* the transition state in the aqueous cleavage of the P-O bond of PO(OH)2-OPO(OH)2 (a cluster model of phosphosilicate glass) by water (helped by H3PO4), 3 further explicit waters, etchant at 1 mol/L, direct path with no adduct; at this point: P-O forms, P-O breaks and 2 H transfers: ωB97M-V/SMD//B3LYP-D4 P-O Wiberg bond order (bond to the leaving group) 0.15, intrinsic atomic orbital charge on the central P 2.18 e, intrinsic atomic orbital charge on the leaving O -1.00 e, P-O Wiberg bond order (forming bond) 0.11
* intermediate in the aqueous cleavage of the P-O bond of PO(OH)2-OSi(OH)3 (a cluster model of phosphosilicate glass) by HF, 3 further explicit waters, etchant at 1 mol/L, associative path; at this point: adduct: ωB97M-V/SMD//B3LYP-D4 P-O Wiberg bond order (bond to the leaving group) 0.63, intrinsic atomic orbital charge on the central P 2.28 e, intrinsic atomic orbital charge on the leaving O -1.01 e, P-F Wiberg bond order (new bond) 0.49
* second transition state in the aqueous cleavage of the P-O bond of PO(OH)2-OSi(OH)3 (a cluster model of phosphosilicate glass) by HF, 3 further explicit waters, etchant at 1 mol/L, associative path; at this point: P-O breaks and 2 H transfers: ωB97M-V/SMD//B3LYP-D4 P-O Wiberg bond order (bond to the leaving group) 0.27, intrinsic atomic orbital charge on the central P 2.27 e, intrinsic atomic orbital charge on the leaving O -1.06 e
* intermediate in the aqueous cleavage of the P-O bond of PO(OH)2-OSi(OH)3 (a cluster model of phosphosilicate glass) by HF2⁻, 3 further explicit waters, etchant at 1 mol/L, associative path; at this point: adduct: ωB97M-V/SMD//B3LYP-D4 P-O Wiberg bond order (bond to the leaving group) 0.60, intrinsic atomic orbital charge on the central P 2.25 e, intrinsic atomic orbital charge on the leaving O -1.02 e, P-F Wiberg bond order (new bond) 0.43
* aqueous [PH(O)2-OPH(O)2]²⁻, unreacted, with the bond to be attacked shown as a dash: ωB97M-V/SMD//B3LYP-D4 (remark: continuum solvation is poor at so high a charge) P-O Wiberg bond order (bond to the leaving group) 0.65, intrinsic atomic orbital charge on the central P 1.95 e, intrinsic atomic orbital charge on the leaving O -0.99 e, HOMO energy -10.160 eV, LUMO energy (may be a diffuse state) 1.284 eV